the reaction Rh(acac)3* → Rh(acac)2* + acac* on Rh(111) precovered with 3.8 NH per nm², 1.57 nm² cell, acac: acetylacetonate by harmonic transition-state theory on RPBE//rev-vdW-DF2 (remark: any barrier to entering the layer is left out; only an estimate, as no saddle converged; may be too fast, as any rise to the separated fragments isn't counted) -> log10 of the reactive sticking probability at 300 °C, assuming no blocking by the layer -42.4
reactant complex of the gas-phase reaction CoCp(CO) + SiH(OSiH3)3 → CoH(Si(OSiH3)3)Cp(CO), triplet; second reactant: a molecular model of a hydride; surface modeled: silica by ωB97X-D3(BJ) -> scissile H–Si bond distance 1.47 Å, H-Si Mayer bond order (bond broken by the reaction) 0.99, r(Co–H) for the bond made in the reaction 3.80 Å, Co-H Mayer bond order (bond formed by the reaction) 0.00, r(Co–Si) for the bond made in the reaction 3.33 Å, Co-Si Mayer bond order (bond formed by the reaction) 0.02
aqueous species BiCl5(H2O)²⁻, singlet with an octahedral ligand arrangement by ωB97M-V/SMD//B3LYP-D4 with no outer waters -> Bi–Cl Wiberg bond index (min) 0.42, largest WBI among the Bi–Cl bonds 0.56, Bi–O(water) Wiberg bond order 0.14
amorphous SiO2 surface bearing 4.1 OH groups per nm², reaction O-H* + BuCHCH2 → O-(BuCHCH2·H)* (BuCHCH2 = 1-hexene), 1.45 nm² periodic slab model by r²SCAN+rVV10 (remark: this method missed its lab check on barriers; a higher saddle may lie on the way; an unconfirmed saddle; one patch of a glass that a learned potential made; the slab has a lower form) -> activation barrier relative to the adsorbed state 1.53 eV, E_TS relative to the separated reactants 0.73 eV
Hf0.5Zr0.5O2 (polar orthorhombic Pca2₁) doped with Ga on 6.25% of the cation sublattice and charge-balanced by vacancies on 1.56% of O sites, (001) film, -2% biaxial strain, one Hf15Zr15Ga2O63 SQS, lowest-barrier unconstrained switching path found, 32 f.u. by r²SCAN+rVV10 (remark: not checked against measurements; the path passes a structure below both polar states) -> polarisation switching barrier 31.7 meV per formula unit
intermediate in the gas-phase exchange of ligands between TiI4 and AlCl3 to give TiClI3 and AlCl2I, in the singlet state, with the new bonds and those yet to be cleaved by r²SCAN-D4//ωB97X-D3(BJ) (remark: not checked against measurements) -> H − H(separated reactants) at 298 K -40.1 kJ/mol
unsupported (111) nanosheet comprising 2 cationic layers of m-ZrO2 (P21/c), 4 H2O(ads) per side per cell, cell area 49 Å² by r²SCAN on r²SCAN+rVV10 geometries (remark: not checked against measurements; sensitive to the arrangement of H) -> absolute vacuum-level difference between the two surfaces 0.02 eV
perovskite SrZrO3, (111) film at -2% biaxial strain, space group P21/c, pseudocubic axes a ≤ b ≤ c by PBEsol on r²SCAN+rVV10 geometries (remark: not checked against measurements) -> average a-axis dynamical effective charge of strontium 2.45 e, mean Born effective charge Z*_bb of Sr 2.51 e, average Born effective charge of Sr along the c axis 2.51 e, average a-axis dynamical effective charge of zirconium 5.97 e, mean Born effective charge Z*_bb of Zr 5.93 e, average Born effective charge of Zr along the c axis 5.93 e
polar orthorhombic HfO2 [Pca21, #29], Pd_i center by DD-RSH-CAM (remark: a lower state may be missing; less sure for a partly filled d or f shell; this method missed its lab check) -> (+2/+4) charge transition level above the VBM 1.69 eV, (+2/+4) charge transition level below the CBM 5.41 eV, (+1/+2) charge transition level above the VBM 3.02 eV, (+1/+2) charge transition level below the CBM 4.08 eV, (0/+1) charge transition level above the VBM 3.79 eV, (0/+1) charge transition level below the CBM 3.31 eV
wurtzite AlN with 4.17% Yb on the cation sublattice, stress-free, single Al46Yb2N48 special quasirandom structure, collective polarization reversal through the hexagonal-BN-like intermediate by r²SCAN+rVV10 (remark: this method missed its lab check; real films switch at far lower fields) -> E_c,int from the path's maximum slope, forward direction 30.0 MV/cm, ideal coercive field from the steepest point of the switching energy profile, backward 30.0 MV/cm
*CCCC(C)O → *CCCCC + *O on theta-CuAl2(001) (Al-terminated) by RPBE//rev-vdW-DF2 (remark: the surface itself rearranges) -> E_TS − E_IS, with the adsorbed reactant as initial state 0.77 eV
aqueous species CeF4(OH)(H2O)²⁻, doublet state, octahedral geometry by ωB97M-V/SMD//B3LYP-D4 with no outer waters -> Ce–F Wiberg bond index (min) 0.55, largest WBI among the Ce–F bonds 0.59, Ce-OH bond order (Wiberg) 0.67, Ce–O(water) Wiberg bond order 0.20
an adlayer of atomic Cl on Al/Ru-terminated RuAl(110), 1.01 nm² cell by r²SCAN+rVV10//rev-vdW-DF2 (remark: not checked against measurements; a forced packing, past saturation; the slab's lower magnetic state isn't used) -> ΔE_f per adsorbate at 15.8 nm^-2 vs. Cl2(g), mean -1.06 eV
a-In–Ga–Zn–O with cation ratio In:Ga:Zn = 10:1:1, Zn atom (bonded to 4 O; 3.53 Å from the defect) at interstitial H (charge -1; as H on metal; nearest metals In at 1.9 Å, In at 1.9 Å, In at 2.4 Å, Zn at 2.7 Å and In at 3.0 Å) by HSE06 on r²SCAN geometries (remark: such values missed their lab check; a learned potential made the glass; usually not the lowest form at this charge; the sign means little, as η is near 1) -> QCC C_Q for Zn-67 22.9 MHz
clean (110) face of TiO2 in the rutile structure, surface Ti atom (bonded to 5 O, and to Cl of the adsorbate; 1.4 Å below the adsorbate-free surface's top heavy atom; one of 2 alike) beside the adsorbed product of the step MoO2Cl2 → MoO2Cl* + Cl*, adsorbate coverage of 0.87 per nm² by r²SCAN+rVV10 (remark: the product may have lower forms) -> minimum Ti–O bond length 1.84 Å, max. Ti-O bond distance 1.96 Å, titanium–chlorine bond distance to the adsorbate 2.60 Å
D022 Al3Ti, single-crystalline D0_22 phase, (100) top surface, I ∥ [010], specularity parameter p = 0 at all surfaces by r²SCAN + a Boltzmann size-effect model (remark: not checked against measurements; its bulk resistivity comes from a calculation that missed its lab check) -> resistivity at 295 K for a film thickness of 5 nm 28.3 μΩ·cm, resistivity at 295 K for a film thickness of 10 nm 19.3 μΩ·cm, resistivity at 295 K for a film thickness of 20 nm 14.2 μΩ·cm